First-principles data

r²SCAN gives NaCl-type vanadium monohydride a mean atomic volume of 7.5 A^3/atom. r2SCAN+U predicts that delta-uranic oxide has a ρ_calc of 6.68 g/cm³ and a decomposition energy (negative if stable) of 24 meV atom⁻¹. Experiment gives it a density of 6.67 g/cm³ (δ, X-ray). r²SCAN predicts that Ag₂CuSbTe₄ (space group I4̄) (elements: metals) has a lowest energy change on exchanging the positions of two dissimilar atoms of 0.09 eV. the study of doping limits (r2SCAN+rVV10, against HSE06's band edges) gives CuGePS (space group Pca2₁) a p-type doping limit relative to the valence band maximum of -0.54 eV, a CBM energy minus n-type Fermi-level pinning energy of 0.16 eV and a lower of the n-type and p-type doping limits of -0.54 eV. HSE06 gives La₂SnSe₅ (space group Pbam) a calculated VBM–CBM gap of 0.00 eV. In experiments on La2SnSe5 (phase not stated), the optical gap is 1.65 eV. r²SCAN predicts that a (010)-oriented surface of Hf₃NiC (space group Cmcm) (spin polarization neglected) has a work function of 3.89 eV. r²SCAN gives CrNi4 (space group I4/m) a heat of formation of 0.04 eV atom⁻¹. r²SCAN predicts that a neutral Cu vacancy in Cu3Ta22S36 (space group Cm) (Cu-rich) has a formation energy of -0.26 eV. r²SCAN predicts that a (101̄7)-oriented surface of Ba₇Sr₈LaO₁₆ (space group R3̄m) has a γ_surf of 0.60 J m⁻². HSE06 predicts that HfZrO₄ (hafnium zirconate) (space group P2₁) has a calculated direct band gap of 5.85 eV and a calculated band gap with SOC of 5.68 eV. r2SCAN, from the Fermi surface gives W₂Si (space group Fddd) an average plasma frequency ω_p of 3.32 eV. r²SCAN predicts that a (101)-oriented surface of Ce₃B₂N₄ (space group Immm) has a work function of 2.45 eV. HSE06+D3 gives Ag2SnTeS2 (space group Cmc21) a mean atomic volume of 26.1 A^3/atom. r²SCAN gives a (112)-oriented surface of W₄B₃ (space group C2/m) a work function of 4.62 eV. RPBE gives a (100)-oriented surface of tetragonal lanthanum orthovanadate a H adsorption energy (RPBE) of 0.60 eV. r2SCAN+rVV10 predicts that TmNi₃As₂ (space group Pmmn) (remark: 4f levels left out) has a calculated VBM–CBM gap of 0.00 eV.